Computed values

| formula | case | functional | remark | result |
|---|---|---|---|---|
| IrCl(CO)3 adsorbed on Si-terminated IrSi(011) (axes b < a < c) precovered with 7.6 Si per nm² | 1.57 nm² cell | rev-vdW-DF2 | an adsorbed state may be short-lived; it may split as it lands | Bader net charge Q_ads -2.57 e; change in work function due to adsorption 0.14 eV; wavenumber of the stiffest harmonic adsorbate mode 2049 1/cm |
| monoclinic zirconium(IV) oxide | Mg–Cl defect pair (Mg_{Zr}–Cl_{O}), charge -2, spin 1/2, on the O site with 3 Zr at a mean 2.09 Å, about C1 symmetry, nucleus: Cl with 1 Mg at 2.35 Å and 2 Zr at 2.48 to 2.53 Å, part of the defect, 2.48 Å from the atom with the most spin | r2SCAN on HSE06 geometries | the isotropic part lacks core polarization; in a test radical the isotropic part was over 25% off the all-electron value | Fermi contact term for ³⁵Cl -0.60 MHz; A_aniso(³⁵Cl) (A∥ = A_iso + 2A_aniso) 0.57 MHz |